DFT results

formula, system, functional, remark, result
amorphous SiO₂ surface carrying 4.1 × 10¹⁴ OH/cm², "band of the O-H stretch of hydrogen-bonded OH bonded to Si (the higher in wavenumber of 2 such; one mode per cell) at the reacting site before the step O-H* + SiMe3(NEt2) → O-SiMe2(NEt2)* + CH4, simulation cell of 1.5 nm²", rev-vdW-DF2, "not checked against measurements; one small patch, and a learned potential made the glass", per-cell infrared absorption intensity for light polarized normal to the surface 11 km/mol
clean silicon (100) surface with p(2×2) dimer buckling, "band of the skeletal bend at N bonded to two C and Si (mixed with the motion of the slab's own bonds; one mode per cell) at the reacting site after the step HfCp(NMe2)3 → Hf(C5H5)(NMe2)2* + NMe2*, simulation cell of 1.2 nm²", GGA-PBEsol, not checked against measurements; the product may have lower forms, per-cell infrared absorption intensity for light polarized normal to the surface 0.2 km/mol
β-Si3N4(0001) with 6.0 NH2 and 6.0 NH per nm², "band of the rock of NH2 bonded to Si (3 modes per cell) at the reacting site before the step N-H* + SiPh(OMe)3 → N-SiPh(OMe)2* + MeOH, 1.5 nm² cell", r2SCAN+rVV10, not checked against measurements, per-cell infrared absorption intensity for light polarized normal to the surface 4.3 km/mol
amorphous InGaZnO₄ surface carrying 6.9 × 10¹⁴ OH/cm², "band of the antisymmetric C-H stretch of CH3 bonded to C (mixed with the antisymmetric C-H stretch of CH2 bonded to C and Zn; 3 modes per cell) at the reacting site after the step O-H* + ZnEt2 → O-ZnEt* + C2H6, simulation cell of 1.2 nm²", GGA-PBEsol, "not checked against measurements; one small patch, and a learned potential made the glass; the product may have lower forms; rough, from few k-points", per-cell infrared absorption intensity summed over x and y in the surface plane 28 km/mol